With PET-OMat-S (machine-learned potential), we obtain for a (010) slab of orthorhombic FeSr2O3 (space group Immm, orthorhombic) (7.6 Å film) a surface energy of 0.90 J/m2.
With GGA-PBEsol, we obtain for the (001) surface of Al2MoO6 (space group P42/mnm) (4.3 Å film) a surface energy of 1.89 J/m2.
Calculations on a (110) slab of monoclinic Pd2Ba3Ge4 (space group C2/m, monoclinic) (15.9 Å film) with r²SCAN yield a surface energy of 0.75 J/m2.
With PET-OMat-S (machine-learned potential), we obtain for a (010) slab of monoclinic AlInPSb (space group Cc, monoclinic) (12.7 Å film) a surface energy of 0.52 J/m2.
Calculations on the (110) surface of Y2TeSe (space group P4mm) (14.5 Å film) with vdW-DF3-opt1 (remark: doubtful: it includes the strain energy of another functional's geometry) yield a surface energy of 0.57 J/m2.
With HSE, we obtain for a (311) slab of fcc platinum (5.9 Å film) (remark: doubtful: it includes the strain energy of another functional's geometry) a surface energy of 1.78 J/m2. In experiments on Pt (Fm-3m), the mean surface energy is 2.28 J/m² (polycrystal).
With BEEF-vdW, we obtain for a (0001) slab of rhombohedral Sn4Ni3 (space group R-3m, rhombohedral) (8.7 Å film) (remark: doubtful: it includes the strain energy of another functional's geometry) a surface energy of 0.71 J/m2.
With r²SCAN, we obtain for a (11-20) slab of trigonal GaNiTlF6 (space group P312, trigonal) (10.4 Å film) a surface energy of 0.53 J/m2.
With r2SCAN+rVV10, we obtain for a (001) slab of cubic PbTe2 (space group Pa-3, cubic) (3.8 Å film) a surface energy of 0.40 J/m2.
With GGA-PBEsol, we obtain for the (001) surface of Co8In (space group I4/mmm) (7.1 Å film) a surface energy of 2.55 J/m2.
With BEEF-vdW, we obtain for the (11-20) surface of Al2PSb (space group R3m) (4.1 Å film) (remark: doubtful: it includes the strain energy of another functional's geometry) a surface energy of 0.52 J/m2.
Calculations on a (100) slab of tetragonal Rh2Ti2Y (space group I4/mmm, tetragonal) (8.4 Å film) with optB86b-vdW (remark: doubtful: it includes the strain energy of another functional's geometry) yield a surface energy of 1.93 J/m2.
Calculations on the (110) surface of TaCoCuAl (space group P4mm) (9.9 Å film) with LDA (remark: doubtful: it includes the strain energy of another functional's geometry) yield a surface energy of 2.20 J/m2.
With r²SCAN, we obtain for a (11-20) slab of rhombohedral VB3 (space group R-3m, rhombohedral) (7.3 Å film) a surface energy of 3.31 J/m2.
With r²SCAN, we obtain for the (101) surface of Ti4CoGe3 (space group I4/mcm) (6.6 Å film) a surface energy of 1.87 J/m2.
Calculations on a (001) slab of orthorhombic magnesium orthogermanate (space group Fddd, orthorhombic) (13.5 Å film) with MACE-MPA-0+D3(BJ) (machine-learned potential) yield a surface energy of 1.35 J/m2.